Calculated properties

PBE predicts that orthorhombic Hf$_3$ZrO$_8$ (space group Amm2, No. 38) (+1.6% biaxial strain in the (001) plane, other dimensions held) has a calculated direct band gap of 4.251 eV.